We ran r2SCAN on interstitial C at the coincidence interface of NiAl(110) with Ta-terminated WC-type TaN(0001) (one solute atom per 1.51 nm², matched at 13:20 surface cells, rotated by 16.1°, TaN strained by 1.5% and -0.6%) (remark: not checked against measurements; an idealized interface, with no sites tried inside the TaN; a lower, rearranged form isn't counted; the host has moments that may be an artifact; the conductor would break within itself first) and found that its fracture-surface segregation energy of an interstitial solute relative to bulk NiAl, solute on the NiAl side (negative if bound) is -2.13 eV.